r2SCAN gives monoclinic indium ruthenium oxide (InRuO4) (#14) a formation energy from the elements of -1.35 eV/atom.

r²SCAN+rVV10 predicts that Si3BP5 (P1) has a formation energy from the elements of -0.15 eV/atom.

r²SCAN+U gives orthorhombic lithium iron fluoride (Li2FeF4) (#63) a formation energy from the elements of -2.85 eV/atom.

HSE06 gives monoclinic Na5GeP3 (#14) a formation energy from the elements of -0.42 eV/atom.

rev-vdW-DF2 predicts that cubic cesium tin selenide (Cs2Sn2Se3) (#198) has a formation energy from the elements of -0.81 eV/atom.

r²SCAN+U gives Fe3O4 (P21/m) a formation energy from the elements of -1.61 eV/atom. Measurements on Fe3O4 (magnetite, Fd-3m) find a formation enthalpy of -1118 kJ/mol, or -1.655 eV/atom (298 K).

r²SCAN+rVV10 gives Ru3Te5 (C2/c) a formation energy from the elements of -0.26 eV/atom.

r²SCAN+rVV10 gives Ta2SiO7 (P21) a formation energy from the elements of -3.03 eV/atom.

r2SCAN predicts that triclinic Cu3SiO3 (#1) has a formation energy from the elements of -1.43 eV/atom.

r²SCAN+U predicts that orthorhombic manganese fluoride (Mn2F7) (#65) has a formation energy from the elements of -2.57 eV/atom.

r2SCAN predicts that tetragonal intermetallic Ni3Pd2Cu3 (#99) has a formation energy from the elements of 0.00 eV/atom.

r2SCAN predicts that monoclinic intermetallic MoCu6 (#11) (ISPIN = 1) has a formation energy from the elements of 0.04 eV/atom.

r2SCAN gives rhombohedral zinc molybdenum nitride (ZnMoN2) (#160) a formation energy from the elements of -0.43 eV/atom.

r2SCAN predicts that tetragonal intermetallic Cr3Co7Ga6 (#123) has a formation energy from the elements of -0.10 eV/atom.

r2SCAN gives monoclinic ordered ScSn0.5Ge0.5 (#11) a formation energy from the elements of -0.76 eV/atom.

r2SCAN predicts that monoclinic lanthanum gold oxide (LaAu3O6) (#15) has a formation energy from the elements of -1.14 eV/atom.